Calculated properties

optB88-vdW//rev-vdW-DF2 predicts that the reaction CHC(O)CH2O* + O* → CHC(O)CHO* + OH* on Cu(111) (remark: not checked against measurements) has a ΔE_rxn (species adsorbed separately) of -0.29 eV.
r2SCAN+rVV10//rev-vdW-DF2 gives the reaction (Cp)* → cyclo[CCHCHCHCH]* + H* on Si-terminated TaSi2(10-12) (remark: not checked against measurements) a ΔE_rxn (species adsorbed separately) of -0.31 eV.
r2SCAN+rVV10//rev-vdW-DF2 gives the reaction Ru(C6H6)(chd)* → Ru(cyclo[CCHCHCHCHCH])(chd)* + H* on Ru(0001) precovered with 2.5 CN per nm² (1.59 nm² cell, chd: 1,3-cyclohexadiene) (remark: this method puts whole depositions too far uphill) a ΔE_rxn (species adsorbed separately) of -2.88 eV.
rev-vdW-DF2 predicts that the reaction SiI3CH2CHCH2* → SiI2CH2CHCH2* + I* on Si-terminated PtSi(011) (axes b < a < c) (remark: not checked against measurements) has a ΔE_rxn (species adsorbed separately) of -1.45 eV.
RPBE//rev-vdW-DF2 gives the surface reaction HI* + O* → OH* + I* on the Al/Ir-terminated IrAl(110) surface (remark: not checked against measurements) a ΔE_rxn (species adsorbed separately) of -1.35 eV.
r2SCAN+rVV10 predicts that the reaction HfCl4 → HfCl4* (between the inhibitors) at a full inhibitor layer of trimethoxy(propyl)silane (bound by Si(nPr)(OMe)3 → SiC5H13O2* + CH2O* + ½ H2; 2.0 per nm²) on Mo (110), bare (simulation cell cross-section 1.54 nm²) (remark: not checked against measurements; the inhibitors move aside, over an unknown barrier) has a reaction energy from the separated reactants to the adsorbed products of -1.95 eV.
optB88-vdW//rev-vdW-DF2 gives Al(N(CH3)2) dissociation to Al + N(CH3)2 (all species adsorbed on W(110)) (remark: this method puts whole depositions too far uphill) a ΔE_rxn (species adsorbed separately) of -0.09 eV.
r2SCAN+rVV10 predicts that the etch step *RhCl + *Cl → RhCl2(g) (the Rh is an adatom, and takes Cl from the terrace) on Rh(111) with a terrace Cl coverage of 6.0 nm⁻² (0.99 nm^2 surface supercell) (remark: not checked against measurements; another form of the site takes a further ligand with no barrier; its electronic state is in doubt; other bonds change too; r2SCAN+rVV10's magnetism here may be an artefact) has a reaction energy excluding product desorption of -0.13 eV.
r2SCAN on r2SCAN+rVV10 geometries predicts that the reaction Si-O + H2O → Si-OH + H-O of one molecule with one Si-O bond in amorphous Na2Si2O5 (at one 1.58 Å bond picked as typical, with the attacked Si bonded to 4 O, and the leaving O to 1 Si and 3 Na at angles of 92°, 108° and 132° to the bond) (remark: the same calculation in r2SCAN+rVV10 missed its lab check on reaction energies; a learned potential made the glass; other bonds change too; the search is unsure in glasses with a metal; the attacked bond doesn't fully break) has an energy of the product minus that of the free molecule plus the empty glass of 0.19 eV.
r2SCAN+rVV10 predicts that the reaction Y-O + HF → Y-F + H-O of one molecule with one Y-O bond in amorphous Y2O3 (at one 2.21 Å bond picked as typical, with the attacked Y bonded to 6 O, and the leaving O to 4 Y at angles of 94°, 106° and 132° to the bond) (remark: this method missed its lab check on reaction energies; a learned potential made the glass; other bonds change too; the search is unsure in glasses with a metal; the molecule falls apart with no barrier; the attacked bond doesn't fully break) has an energy of the product minus that of the free molecule plus the empty glass of -1.20 eV.
r2SCAN+rVV10//rev-vdW-DF2 gives the reaction Ti(N(CH3)2)3(Cp)* → Ti(CH3NCH2)(N(CH3)2)2(Cp)* + H* on Si-terminated C54-TiSi2(111) (remark: this method puts whole depositions too far uphill) a ΔE_rxn (species adsorbed separately) of 0.18 eV.
RPBE//r2SCAN+rVV10 gives the etch step *Mg + *OH + HCl(g) → *Mg-Cl + H2O(g) (HCl turning OH into H2O; once the site has reacted with 1 HCl) on clean MgO(100) (supercell cross-section 1.41 nm²) (remark: not checked against measurements; other bonds change too) a reaction energy from separated reactants to separated products at the most favorable site found of 0.41 eV.